Simulation summary

Compound  Symmetry  Method  Modulus of elasticity in shear [GPa]  Young's modulus E [GPa]
Mg₃SiO  C2/c  r2SCAN+rVV10  41  100